Formula & Space group & Method & Heat of formation [eV per atom] \\
\hline
Na₃LiO₂ & P-4m2, no. 115 & PBEsol & -1.3 \\